ordered Sn$_{0.5}$Ge$_{0.5}$S$_{0.25}$Se$_{0.75}$ in Pm, As$_\text{Se}$ center (site 1 of 3), 8.33% As substitution by GGA-PBEsol → theoretical maximum gap around the Fermi energy 0.240 eV, theoretical energy separation between the highest filled and lowest empty states 0.000 eV